When Ni2Ru3Mo5 in Cm, No. 8 (at a pressure of 7.5 GPa) is calculated with HSE06, the DOS within ~0.2 eV of EF is 0.632 states/eV per atom.

We ran HSE06 on Pb6ZnBa in P4/mmm, No. 123 (using the BaZnIn6 cell parameters) (remark: doubtful) and found that its DOS within ~0.2 eV of EF is 0.359 states/eV per atom.

We ran PBEsol+SOC on SmB5C in P4mm, No. 99 and found that its DOS within ~0.2 eV of EF is 1.159 states/eV per atom, its maximum site-projected spin moment is 5.455 μB and its highest atom-resolved orbital moment mL in absolute value is 1.689 μB.

When cerium disilicide in I4_1/amd, No. 141 is calculated with PBEsol, the DOS within ~0.2 eV of EF is 1.588 states/eV per atom.

We ran PBEsol on Sc3Ru2Pt in P4/mmm and found that its DOS within ~0.2 eV of EF is 0.429 states/eV per atom.

We ran OFR2 on W7Nb in P4/mmm, No. 123 (at a pressure of 8 GPa) and found that its DOS within ~0.2 eV of EF is 0.364 states/eV per atom.

We ran revTPSS on AlZn2Ni in P6_3/mmc, No. 194 and found that its DOS within ~0.2 eV of EF is 0.256 states/eV per atom.

When AlMgYLa in P4mm, No. 99 (using the LaYAgAl cell parameters) is calculated with LDA, the DOS within ~0.2 eV of EF is 0.894 states/eV per atom.

When SnCd4S4Te in R3m, No. 160 is calculated with PBEsol (remark: doubtful), the DOS within ~0.2 eV of EF is 0.142 states/eV per atom.

When Si7C in Pm (at 10 GPa) is calculated with HSE06, the DOS within ~0.2 eV of EF is 0.032 states/eV per atom.

When VZrS3Se in Pm, No. 6 is calculated with r2SCAN+rVV10, the DOS within ~0.2 eV of EF is 0.323 states/eV per atom, the spin polarisation in the vicinity of the Fermi level is 80.72 %, the Voigt–Reuss–Hill shear modulus is 23.06 GPa, the VRH-averaged elastic modulus E is 56.94 GPa, the maximum site-projected spin moment is 1.247 μB and the Poisson's ratio from the Hill-averaged bulk and shear moduli is 0.235.

We ran r2SCAN+rVV10 on AlCuPd2 in P4/mmm, No. 123 (using the Pd2CuIn cell parameters) and found that its DOS within ~0.2 eV of EF is 0.209 states/eV per atom and its mean carrier speed at the Fermi energy is 5.810 10⁵ m/s.

We ran vdW-DF-cx on Mn2RuV in P4/mmm, No. 123 (remark: not the ground state) and found that its DOS within ~0.2 eV of EF is 1.378 states/eV per atom, its mean carrier speed at the Fermi energy is 2.996 10⁵ m/s, its spin polarisation in the vicinity of the Fermi level is -3.49 % and its maximum site-projected spin moment is 1.419 μB.

When Sc4IrNi2Zn in R-3m (-0.5% uniaxial strain along [1-100]) is calculated with PBEsol, the DOS within ~0.2 eV of EF is 0.620 states/eV per atom, the total energy per atom referenced to zero strain is 0.204 meV atom⁻¹ and the σ_uniaxial (tensile > 0) is -0.703 GPa.

We ran PBEsol on Al4Ir3Co2 in Pmmm, No. 47 and found that its DOS within ~0.2 eV of EF is 0.666 states/eV per atom, its spin polarisation in the vicinity of the Fermi level is -57.41 % and its maximum site-projected spin moment is 1.659 μB.

When Mg2N in R-3m is calculated with r2SCAN+D3(BJ), the DOS within ~0.2 eV of EF is 0.246 states/eV per atom and the mean carrier speed at the Fermi energy is 6.222 10⁵ m/s.